Simulation summary

We ran r2SCAN on ScMgAg₃ (Cmcm) and found that its Vzz at the Sc nucleus is 0.56 ×10²¹ V/m², its ηQ(Sc) is 0.35, its modulus of the scandium nuclear quadrupole coupling e²Qq/h is 2.99 MHz, its highest nuclear quadrupole resonance frequency of scandium is 0.632 MHz, its Vzz at the Mg nucleus is 0.46 ×10²¹ V/m² and its ηQ(Mg) is 0.32.
We ran r2SCAN on Mg₂RhAu₆ (C2/m) and found that its Vzz at the Mg nucleus is -0.44 ×10²¹ V/m², its ηQ(Mg) is 0.59, its modulus of the magnesium nuclear quadrupole coupling e²Qq/h is 2.13 MHz, its highest nuclear quadrupole resonance frequency of magnesium is 0.604 MHz, its Vzz at the Rh nucleus is -5.54 ×10²¹ V/m² and its ηQ(Rh) is 0.58.
We ran r2SCAN+rVV10 on C₄H₁₄Cl₂NO₈Sm (P2₁) and found that its Vzz at the N nucleus is 1.99 ×10²¹ V/m², its ηQ(N) is 0.15, its modulus of the nitrogen nuclear quadrupole coupling e²Qq/h is 0.985 MHz and its highest nuclear quadrupole resonance frequency of nitrogen is 0.775 MHz.
When Ta2PtCu (Pmm2) is calculated with r2SCAN, the Vzz at the Cu nucleus is -0.86 ×10²¹ V/m², the ηQ(Cu) is 0.47, the modulus of the copper nuclear quadrupole coupling e²Qq/h is 4.55 MHz and the highest nuclear quadrupole resonance frequency of copper is 2.36 MHz.
When YPdTeO₆ (P3̄1c) is calculated with r2SCAN, the Vzz at the Y nucleus is -3.79 ×10²¹ V/m², the ηQ(Y) is 0.79, the Vzz at the Te nucleus is -4.06 ×10²¹ V/m², the ηQ(Te) is 0.55, the Vzz at the O nucleus is -12.8 ×10²¹ V/m² and the ηQ(O) is 0.49.
We ran r2SCAN on LaCoSn5 (P4/mmm) and found that its Vzz at the La nucleus is 4.73 ×10²¹ V/m², its ηQ(La) is 0.10, its modulus of the lanthanum nuclear quadrupole coupling e²Qq/h is 23.6 MHz, its highest nuclear quadrupole resonance frequency of lanthanum is 5.05 MHz, its Vzz at the Co nucleus is -0.57 ×10²¹ V/m² and its ηQ(Co) is 0.31.
We ran r2SCAN on Mg₂AgAl (Cmcm) and found that its Vzz at the Mg nucleus is -0.76 ×10²¹ V/m², its ηQ(Mg) is 0.53, its modulus of the magnesium nuclear quadrupole coupling e²Qq/h is 3.64 MHz, its highest nuclear quadrupole resonance frequency of magnesium is 1.04 MHz, its Vzz at the Ag nucleus is 1.06 ×10²¹ V/m² and its ηQ(Ag) is 0.48.
We ran r2SCAN+rVV10 on Cs2SnGeBr6 (Fm-3m) and found that its Vzz at the Cs nucleus is 0.00 ×10²¹ V/m², its Vzz at the Sn nucleus is 0.00 ×10²¹ V/m², its Vzz at the Ge nucleus is 0.00 ×10²¹ V/m², its Vzz at the Br nucleus is 26.4 ×10²¹ V/m², its ηQ(Br) is 0.00 and its modulus of the bromine nuclear quadrupole coupling e²Qq/h is 197 MHz.
When MnRhCu₂ (P4/mmm) is calculated with r2SCAN, the Vzz at the Cu nucleus is 4.19 ×10²¹ V/m², the ηQ(Cu) is 0.08, the modulus of the copper nuclear quadrupole coupling e²Qq/h is 22.3 MHz and the highest nuclear quadrupole resonance frequency of copper is 11.2 MHz.
We ran r2SCAN on Y₃Mg₃IrCuZn (P6̄) and found that its Vzz at the Y nucleus is 4.48 ×10²¹ V/m², its ηQ(Y) is 0.39, its Vzz at the Mg nucleus is -0.39 ×10²¹ V/m², its ηQ(Mg) is 0.57, its modulus of the magnesium nuclear quadrupole coupling e²Qq/h is 1.87 MHz and its highest nuclear quadrupole resonance frequency of magnesium is 0.532 MHz.
We ran r2SCAN+rVV10 on Sc₃CF₃ (R3̄) and found that its Vzz at the F nucleus is -1.48 ×10²¹ V/m² and its ηQ(F) is 0.12.
We ran r2SCAN on U4PdGa12 (Im-3m) and found that its Vzz at the Pd nucleus is 0.00 ×10²¹ V/m².
We ran r2SCAN+rVV10 on Cs₃TlCa₂Br₉ (P3̄m1) and found that its Vzz at the Tl nucleus is -0.27 ×10²¹ V/m², its ηQ(Tl) is 0.92, its Vzz at the Ca nucleus is 0.127 ×10²¹ V/m², its ηQ(Ca) is 0.50, its modulus of the calcium nuclear quadrupole coupling e²Qq/h is 0.125 MHz and its highest nuclear quadrupole resonance frequency of calcium is 0.026 MHz.
We ran r2SCAN+rVV10 on NaCaBeCl5 (C2/c) and found that its Vzz at the Na nucleus is -1.15 ×10²¹ V/m², its ηQ(Na) is 0.80, its modulus of the sodium nuclear quadrupole coupling e²Qq/h is 2.88 MHz, its highest nuclear quadrupole resonance frequency of sodium is 1.59 MHz, its Vzz at the Ca nucleus is -2.42 ×10²¹ V/m² and its ηQ(Ca) is 0.53.
We ran r2SCAN+rVV10 on HgGaSeBr (P3m1) and found that its Vzz at the Ga nucleus is -4.79 ×10²¹ V/m², its ηQ(Ga) is 0.00, its modulus of the gallium nuclear quadrupole coupling e²Qq/h is 19.8 MHz, its highest nuclear quadrupole resonance frequency of gallium is 9.91 MHz, its Vzz at the Se nucleus is -12.9 ×10²¹ V/m² and its ηQ(Se) is 0.00.
We ran r2SCAN+rVV10 on Cs₂PaOBr₅ (I4mm) and found that its Vzz at the Cs nucleus is 1.96 ×10²¹ V/m², its ηQ(Cs) is 0.07, its modulus of the cesium nuclear quadrupole coupling e²Qq/h is 0.163 MHz, its highest nuclear quadrupole resonance frequency of cesium is 0.035 MHz, its Vzz at the Pa nucleus is 6.24 ×10²¹ V/m² and its ηQ(Pa) is 0.00.
We ran r2SCAN on LiPoO2Br (P21/m) and found that its Vzz at the Li nucleus is 0.21 ×10²¹ V/m², its ηQ(Li) is 0.08, its modulus of the lithium nuclear quadrupole coupling e²Qq/h is 0.204 MHz, its highest nuclear quadrupole resonance frequency of lithium is 0.102 MHz, its Vzz at the Po nucleus is -93.3 ×10²¹ V/m² and its ηQ(Po) is 0.25.
When VMoMnFeAl (R3m) is calculated with r2SCAN, the Vzz at the V nucleus is 0.91 ×10²¹ V/m², the ηQ(V) is 0.00, the modulus of the vanadium nuclear quadrupole coupling e²Qq/h is 1.15 MHz, the highest nuclear quadrupole resonance frequency of vanadium is 0.246 MHz, the Vzz at the Mo nucleus is -0.43 ×10²¹ V/m² and the ηQ(Mo) is 0.00.
When YSc₂ZrS₄ (P2/m) is calculated with r2SCAN, the Vzz at the Y nucleus is -0.61 ×10²¹ V/m², the ηQ(Y) is 0.34, the Vzz at the Zr nucleus is 0.71 ×10²¹ V/m², the ηQ(Zr) is 0.60, the modulus of the zirconium nuclear quadrupole coupling e²Qq/h is 3.02 MHz and the highest nuclear quadrupole resonance frequency of zirconium is 0.854 MHz.
We ran r2SCAN on Ti₄CAs₂N (P3̄m1) and found that its Vzz at the N nucleus is -0.29 ×10²¹ V/m², its ηQ(N) is 0.00, its modulus of the nitrogen nuclear quadrupole coupling e²Qq/h is 0.142 MHz and its highest nuclear quadrupole resonance frequency of nitrogen is 0.106 MHz.
We ran r2SCAN+U+rVV10 on NaTlMnCl₅ (C2/c) and found that its Vzz at the Mn nucleus is 2.41 ×10²¹ V/m², its ηQ(Mn) is 0.02, its modulus of the manganese nuclear quadrupole coupling e²Qq/h is 19.2 MHz and its highest nuclear quadrupole resonance frequency of manganese is 5.77 MHz.
We ran r2SCAN on MnRh4Zn2Sn (P4/mmm) and found that its Vzz at the Mn nucleus is -0.11 ×10²¹ V/m², its ηQ(Mn) is 0.65, its modulus of the manganese nuclear quadrupole coupling e²Qq/h is 0.908 MHz, its highest nuclear quadrupole resonance frequency of manganese is 0.255 MHz, its Vzz at the Rh nucleus is 1.51 ×10²¹ V/m² and its ηQ(Rh) is 0.44.
We ran r2SCAN on CrB₂O₆ (Ibam) and found that its Vzz at the Cr nucleus is 3.84 ×10²¹ V/m², its ηQ(Cr) is 0.03, its modulus of the chromium nuclear quadrupole coupling e²Qq/h is 13.9 MHz, its highest nuclear quadrupole resonance frequency of chromium is 6.96 MHz, its Vzz at the B nucleus is -1.42 ×10²¹ V/m² and its ηQ(B) is 0.50.
We ran r2SCAN on Cu₄SiP₁₀ (R3m) and found that its Vzz at the Si nucleus is -2.26 ×10²¹ V/m² and its ηQ(Si) is 0.00.
When K₄NiP₂S₈ (P1̄) is calculated with r2SCAN+rVV10, the Vzz at the Ni nucleus is -18.0 ×10²¹ V/m², the ηQ(Ni) is 0.03, the modulus of the nickel nuclear quadrupole coupling e²Qq/h is 70.6 MHz, the highest nuclear quadrupole resonance frequency of nickel is 35.3 MHz, the Vzz at the P nucleus is -2.09 ×10²¹ V/m² and the ηQ(P) is 0.91.
We ran r2SCAN+rVV10 on AgSbTe₂ (R3̄m) and found that its Vzz at the Ag nucleus is 0.42 ×10²¹ V/m², its ηQ(Ag) is 0.00, its Vzz at the Sb nucleus is -0.15 ×10²¹ V/m², its ηQ(Sb) is 0.00, its modulus of the antimony nuclear quadrupole coupling e²Qq/h is 1.99 MHz and its highest nuclear quadrupole resonance frequency of antimony is 0.597 MHz.
We ran r2SCAN on Zr2AgGe2 (P4/mbm) and found that its Vzz at the Ge nucleus is -9.88 ×10²¹ V/m², its ηQ(Ge) is 0.42, its modulus of the germanium nuclear quadrupole coupling e²Qq/h is 46.8 MHz and its highest nuclear quadrupole resonance frequency of germanium is 7.70 MHz.
We ran r2SCAN+rVV10 on C27H34N6RuSi3 (R3) and found that its Vzz at the Ru nucleus is 6.81 ×10²¹ V/m², its ηQ(Ru) is 0.00, its modulus of the ruthenium nuclear quadrupole coupling e²Qq/h is 75.8 MHz, its highest nuclear quadrupole resonance frequency of ruthenium is 22.7 MHz, its Vzz at the Si nucleus is 7.13 ×10²¹ V/m² and its ηQ(Si) is 0.51.
When Sc₅PSe₅ (C2/m) is calculated with r2SCAN, the Vzz at the P nucleus is 1.40 ×10²¹ V/m² and the ηQ(P) is 0.20.
We ran r2SCAN on ZnMnCrS₄ (Imma) and found that its Vzz at the Zn nucleus is 0.65 ×10²¹ V/m², its ηQ(Zn) is 0.45, its modulus of the zinc nuclear quadrupole coupling e²Qq/h is 1.93 MHz, its highest nuclear quadrupole resonance frequency of zinc is 0.557 MHz, its Vzz at the Mn nucleus is -0.54 ×10²¹ V/m² and its ηQ(Mn) is 0.56.
We ran r2SCAN+rVV10 on La₅Zr₂S₁₂ (C2/m) and found that its Vzz at the Zr nucleus is 1.11 ×10²¹ V/m², its ηQ(Zr) is 0.77, its modulus of the zirconium nuclear quadrupole coupling e²Qq/h is 4.71 MHz and its highest nuclear quadrupole resonance frequency of zirconium is 1.29 MHz.
We ran r2SCAN+rVV10 on BaCaN (R3m) and found that its Vzz at the Ba nucleus is -16.0 ×10²¹ V/m², its ηQ(Ba) is 0.00, its modulus of the barium nuclear quadrupole coupling e²Qq/h is 91.0 MHz, its highest nuclear quadrupole resonance frequency of barium is 45.5 MHz, its Vzz at the Ca nucleus is 1.25 ×10²¹ V/m² and its ηQ(Ca) is 0.00.